We ran PBE on Ni3AgAl4 [Cmmm] (on the lattice of Ni3AgZn4) and found that its electronic DOS in a window of about ±0.2 eV centered on the Fermi energy is 0.350 states/eV per atom. We ran PBE+D4 on AgHF2 [R-3m] and found that its volume is 14.4 Å³/atom. We ran PET-OMat-S (machine-learned potential) on Sr$_{2}$VNbO$_{6}$ [P4/mmm] (biaxially strained by -1.5% in the (001) plane) and found that its energy relative to the unstrained structure is 6.268 meV/atom and its mean in-plane stress σ$_{∥}$ (positive = tensile) is -5.208 GPa. We ran LDA on NaAgS [Pnma] (external pressure of 8 GPa) and found that its computed energy band gap is 0.31 eV. We ran PBEsol on Cd$_{2}$SeS [P-4m2] (biaxially strained by +1.5% in the (001) plane) and found that its energy relative to the unstrained structure is 1.496 meV/atom and its mean in-plane stress σ$_{∥}$ (positive = tensile) is 0.670 GPa. We ran PBE on GeSiO$_{4}$ [Cmmm] and found that its wavenumber of the lowest-lying optical phonon at the Brillouin zone centre (negative if imaginary) is 184.9 1/cm. We ran PBE+rVV10L on a sheet of Zn3GeSSe2Te and found that its valence band maximum below the vacuum level is 4.99 eV. We ran LDA on CrTiMoN$_{3}$ [P3m1] and found that its computed energy band gap is 0.00 eV. We ran MACE-MPA-0 (machine-learned potential) on GaAlP$_{2}$ [Cm] (biaxially strained by +1% in the (010) plane) and found that its volume is 21.2 Å³/atom. We ran PBE on Nb$_{4}$CN$_{3}$ [P3m1] (biaxially strained by -2.25% in the (0001) plane) and found that its electronic DOS in a window of about ±0.2 eV centered on the Fermi energy is 0.333 states/eV per atom, its energy relative to the unstrained structure is 12.81 meV/atom and its mean in-plane stress σ$_{∥}$ (positive = tensile) is -7.102 GPa. We ran TPSS on RuPt$_{2}$ [P-3m1] and found that its electronic DOS in a window of about ±0.2 eV centered on the Fermi energy is 1.320 states/eV per atom and its ⟨v$_{F}$⟩ is 4.061 10⁵ m/s. We ran PBE+D3(BJ) on In$_{2}$AlGaP$_{4}$ [P3m1] (remark: doubtful: it includes the strain energy of another functional's geometry) and found that its E$_{f}$ is -0.33 eV atom⁻¹.